Simulation summary

Compound; System; Functional; Remark; Result
amorphous Ni50Zr50 with one added Au atom; relaxed from the largest voids, mean over sites; PBEsol on r²SCAN geometries; "the same calculation in r2SCAN missed its lab check; a learned potential made the glass; other atoms move most in some hops; single hops understate the barrier to diffusion"; lowest single-hop migration barrier 1.18 eV
amorphous InGaZnO4; "Zn atom (bonded to 4 O; 3.92 Å from the defect) at an O vacancy (charge 0; the missing O was bonded to 2 In and 1 Zn; nearest metals In at 1.8 Å, In at 1.8 Å, Zn at 2.9 Å, Zn at 3.4 Å and Ga at 3.6 Å)"; HSE06 on r²SCAN geometries; "such values missed their lab check; a learned potential made the glass"; nuclear quadrupole coupling constant C_Q of ⁶⁷Zn 28.1 MHz
CH2C(O)CHCHCHCH(ads) → CHCHCHCHC(CH)O(ads) + H(ads) on the Ir(211) surface; -; rev-vdW-DF2; -; "C-H separation at the saddle point for the dissociating bond 1.43 Å; abs(ν_imag) at the TS, rigid slab 751 cm⁻¹; q_ads(TS), net Bader charge -0.66 e; zero-point energy contribution to the forward activation barrier -0.13 eV"
gaseous AlOF2; name: difluorooxoaluminium; ωB97X-D3(BJ); -; zero-point energy 0.204 eV